CoNiSi₂ (space group No. 26); r2SCAN; electronic DOS in a window of about ±0.4 eV centered on the Fermi energy: 0.307 states/eV per atom
CoPt₂NiSi₂ (space group No. 160), Zn on the Si site (next to 1 Co, 3 Ni and 3 Pt), 12.5% Zn-doped; r2SCAN; electronic DOS in a window of about ±0.4 eV centered on the Fermi energy: 0.555 states/eV per atom
Zn (space group Fm-3m); PBEsol; electronic DOS in a window of about ±0.4 eV centered on the Fermi energy: 0.318 states/eV per atom
Zn2CdSb2P4 (space group P-42m); optB88-vdW; electronic DOS in a window of about ±0.4 eV centered on the Fermi energy: 0.211 states/eV per atom; Γ-point frequency of the computational cell's topmost phonon branch: 292.7 cm⁻¹
TaNbWSi6 (space group P2); PBEsol; electronic DOS in a window of about ±0.4 eV centered on the Fermi energy: 0.300 states/eV per atom
CoPt₂NiAl₄ (space group No. 38), +1.5% biaxial strain in the (001) plane, indexed on the ordered cell; PBEsol (remark: doubtful: a missing or small moment may come from starting with too little spin, or none); electronic DOS in a window of about ±0.4 eV centered on the Fermi energy: 0.494 states/eV per atom
Sc₄Ir₇Si₆ (space group No. 229), Mg on the Sc site, 1/8 substitution; PBEsol; electronic DOS in a window of about ±0.4 eV centered on the Fermi energy: 0.430 states/eV per atom
rock-salt yttrium antimonide, Si on the Sb site, 1/16 substitution; PBEsol; electronic DOS in a window of about ±0.4 eV centered on the Fermi energy: 0.197 states/eV per atom
C15 ZrMo₂ (space group No. 227); WC; electronic DOS in a window of about ±0.4 eV centered on the Fermi energy: 0.643 states/eV per atom
MgNi4S8 (space group R-3m); PBEsol (remark: doubtful); electronic DOS in a window of about ±0.4 eV centered on the Fermi energy: 0.478 states/eV per atom
GaAlNAs (space group P3m1), neutral As-on-Ga antisite (4-fold site), 32-atom cell; PBE; electronic DOS in a window of about ±0.4 eV centered on the Fermi energy: 0.070 states/eV per atom
Si5C4Sn (space group P1); RPBE; electronic DOS in a window of about ±0.4 eV centered on the Fermi energy: 0.089 states/eV per atom
HfSnSeSTe₂, two-dimensional structure; PBE; electronic DOS in a window of about ±0.4 eV centered on the Fermi energy: 0.257 states/eV per atom; ΔE_mix vs. isostructural 2D HfSnSe₂Te₂ and 2D HfSnS₂Te₂: 1.342 meV/atom
ordered Sn₀.₀₆₂₅Ge₀.₉₃₇₅ (space group No. 8), P on the Ge site (site 9 of 15), 1/30 substitution; GFN1-xTB (tight binding); electronic DOS in a window of about ±0.4 eV centered on the Fermi energy: 0.139 states/eV per atom
LaSb₂ (lanthanum diantimonide) (space group No. 64); PBE (remark: doubtful); electronic DOS in a window of about ±0.4 eV centered on the Fermi energy: 0.436 states/eV per atom
C15 TaV₂ (space group No. 227), neutral vanadium vacancy, 24-atom host supercell; r2SCAN+SOC; electronic DOS in a window of about ±0.4 eV centered on the Fermi energy: 1.095 states/eV per atom